Q: What does PBEsol + harmonic transition-state theory on rescaled RPBE geometries and vibrations give for P diffusing interstitially in nickel (Fm3̄m, No. 225) (ferromagnetic, under 1 bar of P2, as if the solution stayed dilute and no compound formed) (remark: not checked against measurements)?
A: The log10 of the permeability in atoms/(m s) (100 °C) is 2.1, the log10 of the permeability in atoms/(m s) (400 °C) is 9.4 and the log10 of the permeability in atoms/(m s) (800 °C) is 12.8.

Task: estimate the PBEsol + harmonic transition-state theory on rescaled r2SCAN geometries and vibrations result for Br migration by the interstitial mechanism in Ti5Si3 (P63/mcm) (in the fastest direction, along [001], under 1 bar of Br2, as if the solution stayed dilute and no compound formed) (remark: not checked against measurements; one saddle of the network is mostly a move of host atoms, with an assumed prefactor; beyond the dilute limit, so only a formal value).
Answer: log10 of the permeability in atoms/(m s) (100 °C) -12.7 and log10 of the permeability in atoms/(m s) (400 °C) 0.2

Q: What does PBEsol + harmonic transition-state theory on rescaled RPBE geometries and vibrations give for P diffusing interstitially in cobalt (Fm3̄m, No. 225) (ferromagnetic, under 1 bar of P2, as if the solution stayed dilute and no compound formed) (remark: not checked against measurements)?
A: The log10 of the permeability in atoms/(m s) (100 °C) is 2.1, the log10 of the permeability in atoms/(m s) (400 °C) is 9.4 and the log10 of the permeability in atoms/(m s) (800 °C) is 12.8.

Q: What does RPBE + harmonic transition-state theory on rescaled r2SCAN geometries and vibrations give for S migration by the interstitial mechanism in TaSi2 (P6222) (at rest S takes a site of Si and pushes that atom out, in the fastest direction, along [001], under 1 bar of S2, as if the solution stayed dilute and no compound formed) (remark: not checked against measurements; one saddle of the network is mostly a move of host atoms, with an assumed prefactor; reaching this path from the most stable site may cost more)?
A: The log10 of the permeability in atoms/(m s) (100 °C) is -54.6, the log10 of the permeability in atoms/(m s) (400 °C) is -22.8 and the log10 of the permeability in atoms/(m s) (800 °C) is -7.9.